DFT results

Calculations on the (11-20) surface plane of KInSbH [R3m] (9.1 Å film) with MS-PBEl yield an ionization potential of 3.97 eV.
Calculations on the (11-20) surface plane of SrHOBr [P63mc] (4.1 Å film) with r2SCAN yield an ionization potential of 6.46 eV.
Calculations on a thin (010)-oriented layer of Cs2HOCl (about 9 Å thick (on the ordered crystal's own axes), with Tl for the outermost Cs) with HSE06 yield an ionization potential of 5.43 eV.
Calculations on the (001) surface plane of FrCdI3 [C2/m] (12.2 Å film) with HSE06 yield an ionization potential of 6.64 eV.